compound & space group & functional & theoretical excess of the smallest direct bandgap over the fundamental bandgap at the DD-RSH-CAM level [eV] \\
\hline
Zn2GeS4 & I-42m & DD-RSH-CAM with spin-orbit coupling & 0.00 \\
CaSrGe & Pnma & DD-RSH-CAM with spin-orbit coupling & 0.02 \\
α-MoO3 & Pnma & DD-RSH-CAM with spin-orbit coupling & 1.05 \\
ZnSrO2 & Pnma & DD-RSH-CAM with spin-orbit coupling & 0.00 \\
Rb2TiTe3O12 & R-3m & DD-RSH-CAM with spin-orbit coupling & 0.29 \\
CdZnGe2P4 & I-4 & DD-RSH-CAM with spin-orbit coupling & 0.05 \\
In4SiO8 & C2/m & DD-RSH-CAM with spin-orbit coupling & 0.18 \\
C2N2 & Pbca & DD-RSH-CAM & 0.00 \\
Mg3Hg2Se5 & I-4m2 & DD-RSH-CAM with spin-orbit coupling & 0.00 \\
thortveitite-type Ca2As2O7 & C2/m & DD-RSH-CAM with spin-orbit coupling & 0.00 \\
BaSr4O5 & C2/m & DD-RSH-CAM with spin-orbit coupling & 0.05 \\
ScBiO3 & R3c & DD-RSH-CAM with spin-orbit coupling & 0.04 \\
Zn3(AsO4)2 & P21/c & DD-RSH-CAM with spin-orbit coupling & 0.21 \\
GaAg2BSe4 & I-4 & DD-RSH-CAM with spin-orbit coupling & 0.00 \\
Al3Ca3N5 & P-1 & DD-RSH-CAM & 0.16 \\
ScRbHBP2O9 & P-1 & DD-RSH-CAM with spin-orbit coupling & 0.04 \\
MgCdGe2As4 & I-4 & DD-RSH-CAM with spin-orbit coupling & 0.00 \\
LaYO2(O2) & Cm & DD-RSH-CAM with spin-orbit coupling & 0.00 \\
Bi2Si3O9 & P63/m & DD-RSH-CAM with spin-orbit coupling & 0.00 \\
BaLi2Te2 & P-3m1 & DD-RSH-CAM with spin-orbit coupling & 0.55 \\
SrBe3O4 & P-62c & DD-RSH-CAM with spin-orbit coupling & 0.00 \\
K3GeTe3 & C2/c & DD-RSH-CAM with spin-orbit coupling & 0.04 \\
Ti3SnO8 & P2/m & DD-RSH-CAM with spin-orbit coupling & 0.00 \\
InZn3AgS5 & P2_1 & DD-RSH-CAM with spin-orbit coupling & 0.00 \\